Within r2SCAN meta-GGA, a neutral Pd vacancy (site 2 of 3) in Pd5Cu3 [Cmmm] (32-atom cell) is found to have a density of states within about 0.4 eV of the Fermi level of 0.862 states/eV per atom.
A neutral Ti vacancy in Ti2ZnSn [P4/mmm] (32-atom cell) was studied in optPBE-vdW, where its density of states within about 0.4 eV of the Fermi level equals 0.853 states/eV per atom.
Within DFT-LDA, BaPd2Bi3 [R-3m, no. 166] is found to have a density of states within about 0.4 eV of the Fermi level of 0.408 states/eV per atom.
Within HSE06 hybrid DFT, a substitutional Cd impurity at the Ag site in Mg13Ag2 [P-1, no. 2] (1 in 6) is found to have a density of states within about 0.4 eV of the Fermi level of 0.311 states/eV per atom.
Within optB88-vdW, TaNbW2S8 [P-6m2, no. 187] is found to have a density of states within about 0.4 eV of the Fermi level of 0.362 states/eV per atom.
A neutral Y-site vacancy (site 2 of 3) in Y5Rh2Sn [Fmmm, no. 69] (32-atom cell) was studied in DFT (PBEsol), where its density of states within about 0.4 eV of the Fermi level equals 0.901 states/eV per atom.
A neutral Mo-site vacancy (site 1 of 2) in WMo4N5 [P-6m2, no. 187] (40-atom cell) was studied in HSEsol (remark: doubtful: the cells may differ in a second way, such as a distortion that only some of them made, so their differences needn't come from the stated change), where its density of states within about 0.4 eV of the Fermi level equals 0.331 states/eV per atom.
Within r2SCAN meta-GGA, a substitutional As impurity at the Si site in ScHf2Si2 [P4/mbm, no. 127] (1 in 12) is found to have a density of states within about 0.4 eV of the Fermi level of 0.725 states/eV per atom.
SrMg2PtIn [I4mm] was studied in r2SCAN meta-GGA, where its density of states within about 0.4 eV of the Fermi level equals 0.502 states/eV per atom.
Within DFT-LDA, a substitutional Au impurity at the Si site in orthorhombic Co2Si (1 in 8) is found to have a density of states within about 0.4 eV of the Fermi level of 1.190 states/eV per atom, a spin polarisation near the Fermi level of -19.83 %, a net spin moment of the cell of 7.336 μB and a largest spin moment on one atom of 0.882 μB.
Within OFR2, a neutral Sb-site vacancy (next to 2 Ga and 2 In) in In4Ga2As3Sb3 [Pm, no. 6] (24-atom cell) is found to have a density of states within about 0.4 eV of the Fermi level of 0.198 states/eV per atom.
Within DFT (PBEsol), Ta2Mo5 [R-3m, no. 166] is found to have a density of states within about 0.4 eV of the Fermi level of 0.493 states/eV per atom.
Within BEEF-vdW, a neutral Ga-site vacancy in YGaAl2 [P4/mmm, no. 123] (32-atom cell) is found to have a density of states within about 0.4 eV of the Fermi level of 0.385 states/eV per atom.
Within HSEsol, a neutral Au self-interstitial in CaPd4Au8 [C2/m, no. 12] (26-atom cell) is found to have a density of states within about 0.4 eV of the Fermi level of 0.266 states/eV per atom.
Within OFR2, Pd6Ag2Ge [P-62m, no. 189] is found to have a density of states within about 0.4 eV of the Fermi level of 0.558 states/eV per atom.
A neutral Te-site vacancy in La5Si2Te [Fmmm, no. 69] (32-atom cell) was studied in HISS+SOC, where its density of states within about 0.4 eV of the Fermi level equals 0.852 states/eV per atom.
A substitutional Mo impurity at the Nb site (site 1 of 2) in Nb4B2SnAs [P-6m2, no. 187] (1 in 16) was studied in BEEF-vdW, where its density of states within about 0.4 eV of the Fermi level equals 0.365 states/eV per atom.
Within r2SCAN meta-GGA, a substitutional Ir impurity at the Fe site in CuAl2-type FeSn2 (1 in 8) (remark: not the ground state) is found to have a density of states within about 0.4 eV of the Fermi level of 0.455 states/eV per atom, a spin polarisation near the Fermi level of -16.23 %, a net spin moment of the cell of 15.47 μB and a largest spin moment on one atom of 2.633 μB.
Within r2SCAN meta-GGA, a substitutional Pt impurity at the Pd site (site 2 of 3) in Ba2Pd4ZnAs3 [P-4m2, no. 115] (1 in 16) (remark: doubtful: the cells may differ in a second way, such as a distortion that only some of them made, so their differences needn't come from the stated change) is found to have a density of states within about 0.4 eV of the Fermi level of 0.457 states/eV per atom.
A neutral Fe antisite on the Mn site (4-fold site) in FeMn2S4 [Cm, no. 8] (28-atom cell) was studied in DFT (PBEsol), where its density of states within about 0.4 eV of the Fermi level equals 0.728 states/eV per atom, its spin polarisation near the Fermi level equals 20.80 %, its net spin moment of the cell equals 0.961 μB and its largest spin moment on one atom equals 3.423 μB.
NbPd14Au [P4/mmm, no. 123] was studied in MS1, where its density of states within about 0.4 eV of the Fermi level equals 1.075 states/eV per atom.
Within HSE06 hybrid DFT, Ti4Nb4Mo7Pb [Imma, no. 74] (far pair) is found to have a density of states within about 0.4 eV of the Fermi level of 0.800 states/eV per atom.
A substitutional Si impurity at the Al site (site 1 of 4) in SrLa3Al8 [P3m1, no. 156] (1 in 24) was studied in SCAN+rVV10, where its density of states within about 0.4 eV of the Fermi level equals 0.558 states/eV per atom.
A substitutional Ni impurity at the vanadium site in Zr2TiVN4 [R3m, no. 160] (1 in 4) was studied in DFT-LDA (remark: doubtful: the cells may differ in a second way, such as a distortion that only some of them made, so their differences needn't come from the stated change), where its density of states within about 0.4 eV of the Fermi level equals 0.441 states/eV per atom.
V9Mo2 [C2/m, no. 12] was studied in HISS (remark: doubtful: it relaxed to a cell whose proportions differ from the given one's by over 8%), where its density of states within about 0.4 eV of the Fermi level equals 0.840 states/eV per atom.
Within DFT-LDA, Zr2Cr3Si [P63/mmc] is found to have a density of states within about 0.4 eV of the Fermi level of 0.912 states/eV per atom.
Within mBEEF, a substitutional In impurity at the Ag site in CaPt4Ag [F-43m, no. 216] (1 in 8) (remark: doubtful) is found to have a density of states within about 0.4 eV of the Fermi level of 0.491 states/eV per atom.
Within DFT (PBEsol), AuB [Fmmm] is found to have a density of states within about 0.4 eV of the Fermi level of 0.257 states/eV per atom.
TaNb2CrN2 [P4/nmm, no. 129] was studied in DFT (PBEsol), where its density of states within about 0.4 eV of the Fermi level equals 0.545 states/eV per atom.
Within DFT-LDA, Zr4PN2 [Cmcm] is found to have a density of states within about 0.4 eV of the Fermi level of 0.465 states/eV per atom.
Within r2SCAN meta-GGA, a substitutional Pd impurity at the In site in φ-AgIn2 [I4/mcm, no. 140] (1 in 16) is found to have a density of states within about 0.4 eV of the Fermi level of 0.369 states/eV per atom.
Mo substituting for Fe (site 2 of 3) in Fe4Co3NiB4 [Amm2] (1 in 12) was studied in DFT (PBEsol), where its density of states within about 0.4 eV of the Fermi level equals 0.929 states/eV per atom, its spin polarisation near the Fermi level equals -26.97 %, its net spin moment of the cell equals 23.93 μB and its largest spin moment on one atom equals 1.704 μB.